Li2Pt2H3 (Pmmm)
functional: r2SCAN meta-GGA
phonon-limited resistivity at 300 K: 3.5 μΩ cm